First-principles data

[r2SCAN+D4] trigonal Y₂CF₂ [P3̄m1]: magnetic moment per atom = 0.00 μ_B/atom
[r²SCAN] Zr3Pb2C2 [R-3m]: magnetic moment per atom = 0.00 μ_B/atom
[r²SCAN] tetragonal W₅OsSi₂ [P4mm], (001) surface, slab: large: H₂O adsorption energy using the regularized-restored SCAN (r²SCAN) functional = -0.80 eV
[r²SCAN] trigonal LiScTe₂ [P3m1], (0001) surface (remark: may be polar): surface energy = 0.32 J/m²
[the study of doping limits (r2SCAN, against HSE06's band edges)] BaCaSmAgO5 [Pmc21]: p-type doping limit relative to the valence band maximum = 1.01 eV
[the study of a defect in HSE06 (with r2SCAN's lattice and size correction)] Sc2GeS4 [Pnma], Hf on Sc's site: deepest defect transition level measured from the nearer of the VBM and CBM (HSE06) = 0.21 eV, HSE06 depth of the Hf donor level below the CBM = 0.21 eV
[HSE] orthorhombic OsW₁₇S₃₆ [Amm2]: calculated band-gap energy = 0.00 eV
[r²SCAN] tetragonal K₃PtO₄ [P4/mmm]: maximum local magnetic moment = 0.89 μB, μ_0M_s = 0.00 T, ferromagnetic stabilization energy relative to the lowest competing magnetic order = -38 meV per magnetic atom
[r²SCAN] orthorhombic CaNbO₃, (111) surface: surface energy = 1.50 J/m²
[RPBE] tetragonal ScTi₂Ru₄Bi [I4/mmm], (110) surface: ΔE_ads of undissociated N₂ at the RPBE level = -1.02 eV
[r²SCAN] Sc2Pd6B [R-3m]: V/N = 15.0 A^3/atom
[r²SCAN] tetragonal Ti₂CuO [P4/nmm]: V/N = 11.8 A^3/atom